| crystal | space group | theory | mixing energy relative to Na2CdSiSe4 and Na2CdSiS4 in the I-42m structure [meV per atom] | harmonic mean of the directional hole effective masses [m_0] |
|---|---|---|---|---|
| Na2CdSiSe2S2 | C2 | PBEsol | 2.642 | 0.775 |